First-principles data

- Ag3 O8 P2 Rh1 (C2/m, no. 12), p-type carriers: HSE06 with spin–orbit coupling thermopower at 600 K for a doping level of 1e+18 cm⁻³ 746 uV/K, thermopower at 600 K for a doping level of 1e+19 cm⁻³ 548 uV/K, thermopower at 600 K for a doping level of 1e+20 cm⁻³ 351 uV/K, thermopower at 600 K for a doping level of 1e+21 cm⁻³ 165 uV/K
- B4 Mn3 O12 Y1 (R3, no. 146): r2SCAN+U (remark: without LO-TO splitting) ω_max(Γ) 1357 1/cm
- ZnZrO3 (zinc zirconium oxide) (R-3c, no. 167): r²SCAN ⟨ε_∞⟩ 4.57
- Bi2Te2O5(TeO3)2 (P21/c): r²SCAN position of the strongest infrared absorption band 569 1/cm, intensity of the strongest infrared line 1969 km/mol, summed IR intensity ΣI_IR 16871 km/mol, ω_LO,max 771 1/cm
- Ca3Ir4Si4 (calcium iridium silicide) (I-43m, no. 217): r²SCAN Ca phonon band center 164 1/cm, Ir phonon band center 130 1/cm, Si phonon band center 331 1/cm
- zinc-blende MnSe (F-43m, no. 216), at a temperature of 300 K: r²SCAN frequency ω at which the normalized cumulative κ_L reaches 50% 35 1/cm, frequency ω at which the normalized cumulative κ_L reaches 90% 73 1/cm
- Mg3SeS2 (Immm): r²SCAN RMS atomic displacement (S, a axis, 298 K) 0.082 angstrom, r.m.s. amplitude of vibration of sulfur parallel to the b axis at 298 K 0.085 angstrom, rms vibrational amplitude of sulfur in the c direction at 298 K 0.082 angstrom
- Li3Fe2(PO4)3 (R-3): r2SCAN+U and HSE06 ε_∞ 3.01, ionic contribution to the dielectric constant 5.85, refractive index n 1.74, birefringence Δn 0.008, electronic zero-frequency reflectivity R(0) 0.072, clamped-ion polarisability 21.7 Å³ per formula unit